DFT results

Within r²SCAN+rVV10, a gain peak (mostly the O-H stretch of hydrogen-bonded OH bonded to Ge) in the infrared difference spectrum (after less before, reacting groups only, field normal to the surface, 20 cm-1 line width) of the step Ge-O-H* + HfCl4 → Ge-O-HfCl3* + HCl (earlier: GeCl4 binds at O-H and loses Cl as HCl, then H2O replaces the grafted group's Cl with OH, releasing HCl (three times)) on (101)-oriented alpha-cristobalite SiO2 with 4.9 Q3 Si-OH surface sites per nm² (in-plane cell area of 1.6 nm²) (remark: such values missed their lab check in r2SCAN+rVV10; the product may have lower forms) is found to have an ω_harm of 3281 cm-1.